| Formula | System | Theory | Remark | Electric quadrupole coupling constant C_Q of the ²H nucleus [MHz] | EFG tensor asymmetry |
|---|---|---|---|---|---|
| amorphous InGaZnO4 of low density (5.24 g/cm³) | H atom (neighbours Zn at 1.53 Å (which has 3 O), In at 2.39 Å (6 O); nearest O at 2.49 and 2.52 Å) at an O vacancy holding one H (charge -1; as H on metal; the missing O was bonded to 2 In and 1 Zn; nearest metals In at 1.6 Å, In at 1.8 Å, Zn at 2.2 Å, Zn at 2.6 Å and In at 3.4 Å) | HSE06 on r²SCAN geometries | such values missed their lab check, which had only other elements; a learned potential made the glass; metals trap two of the electrons, and in HSE06 such forms are almost never as stable as charge +1 | 0.077 | 0.12 |